DFT results

L12 Fe₃Pt [Pm3̄m, #221] (+2% biaxial strain in the (001) plane, other dimensions held) was studied in EAM (force field), where its lowest q = 0 optical phonon frequency ν_opt (minus sign if imaginary) equals 133.3 cm^-1.

Within DFT (PBEsol), rock-salt aluminium nitride (+1% uniaxial strain along [111]) is found to have a lowest q = 0 optical phonon frequency ν_opt (minus sign if imaginary) of 452.6 cm^-1.

CuGaW₂O₈ [P2, #3] (-1.2% uniaxial strain along [001]) was studied in DFT (r2SCAN), where its d_max from Cu to its first coordination shell equals 2.236 Å and its mean transverse strain ε_trans equals 0.427 %.

AgAlO₂ (silver aluminum oxide) [R3m, #160] was studied in DFT (PBE), where its calculated density equals 6.241 g cm⁻³, its ⟨d_NN⟩ equals 1.993 Å, its unit-cell edge length a equals 2.894 Å, its lattice parameter c equals 18.36 Å and its Al-site bond length averaged over the 6 nearest neighbours equals 1.936 Å.

Within TPSS, MnO [R-3m] (-3% biaxial strain in the (0001) plane) is found to have a net spin moment of 0.00 μB per atom.

AlGaN₂ [Amm2, #38] was studied in PBE+D3(BJ), where its calculated density equals 4.145 g cm⁻³, its ⟨d_NN⟩ equals 1.826 Å, its unit-cell edge length a equals 5.706 Å, its unit cell dimension b equals 3.183 Å, its lattice parameter c equals 16.51 Å and its Ga-site bond length averaged over the 3 nearest neighbours equals 1.857 Å.

Within DFT (PBE), CrMo5N6 [P-3m1] is found to have a calculated density of 8.752 g cm⁻³, a ⟨d_NN⟩ of 2.143 Å, a unit-cell edge length a of 2.837 Å, a lattice parameter c of 16.77 Å and a Cr-site bond length averaged over the 6 nearest neighbours of 2.054 Å.

Within DFT (PBEsol), Mg7La [P4/mmm] (+1% biaxial strain in the (001) plane) is found to have a strain perpendicular to the (001) plane of -1.135 %.